At the DFT-PBEsol level, triclinic Zr2Co12GaSi6 (P1) (middle pair) shows a pair binding energy (negative = bound) of 0.644 eV.